First-principles data

Q: What does r2SCAN+rVV10 give for ordered Rb0.5K1.5AuSb (space group #6)?
A: The average Bader volume of Rb is 29.8 Å^3, the average Bader volume of K is 23.9 Å^3, the average Bader volume of Au is 36.4 Å^3 and the average Bader volume of Sb is 48.0 Å^3.

Q: What does HSE give for AgAsS2 (space group #14)?
A: The calculated E_g is 1.23 eV.
As measured, AgAsS2 (phase not stated) has a band gap of 1.95 eV.

Task: estimate the r2SCAN+rVV10 result for Sr4BiTe3 (space group #221).
Answer: bulk modulus K 34 GPa

Task: estimate the r²SCAN result for DyMn6Ge6 (space group #191).
Answer: real dielectric function ε_1(633 nm) 3.9 and ε_2 at 633 nm 25

Q: What does r²SCAN give for La5Cu2Au (space group I4/mcm)?
A: The nearest-neighbour spacing d(Cu–Cu) is 2.49 Å, the minimum lanthanum–copper bond distance d_min is 3.00 Å and the minimum lanthanum–gold bond distance d_min is 3.24 Å.

Task: estimate the r2SCAN+rVV10 result for LaYSe2 (space group #123).
Answer: volume 26.0 A^3/atom

Task: estimate the r²SCAN result for InTa5S8 (space group #12).
Answer: free-carrier plasma frequency 2.37 eV, √⟨v_F²⟩ 3.08 ×10⁵ m/s, electrical resistivity times electron MFP 30.4 ×10⁻¹⁶ Ω m², smallest principal plasma frequency 1.17 eV, largest intraband plasma frequency 3.52 eV and resistivity–mean free path product along the best axis 15.8 ×10⁻¹⁶ Ω m²

Q: What does r2SCAN+rVV10 give for CeH2I3 (space group #2)?
A: The density of states effective mass for electrons is 18 m₀, the effective density of states for electrons at T = 300 K is 1.9e+21 cm⁻³, the energy of the next same-spin conduction band above the lowest conduction band is 0.04 eV, the separation between E_c↑ and E_c↓ is 0.57 eV, the valence-band density-of-states effective mass is 15 m₀ and the effective density of states in the valence band at 300 K is 1.4e+21 cm⁻³.

Q: What does r²SCAN give for Ca2RhSn2 (space group C2/m)?
A: The spectral width of the indefinite-permittivity range is 0.00 eV and the interband ε_2 averaged over 800–2500 nm is 21.

Q: What does r²SCAN give for Ba2Au3Zn4Bi (space group P-4m2)?
A: The volume is 23.8 A^3/atom.

Task: estimate the r²SCAN result for Ta2Rh4Zn3 (space group C2/m).
Answer: ħω_p (intraband, unscreened) 3.81 eV, minimum unscreened plasma energy over polarizations 2.79 eV, first (lowest) plasmon energy 14.77 eV, solar absorptance at zero transmittance 44 %, VLT (10 nm film) 18 % and spectral width of the indefinite-permittivity range 0.00 eV

Task: estimate the r2SCAN+U result for Mn7(HPO4)4(PO4)2 (space group #2).
Answer: bulk modulus K 96 GPa